First-principles data

We ran GGA-PBE on HfSiO4 [Cmmm] and found that its lowest optical phonon at the zone centre (negative if imaginary) is 149.8 cm⁻¹.

When HfTa [Cmmm] is calculated with RPBE, the computed band gap is 0.00 eV.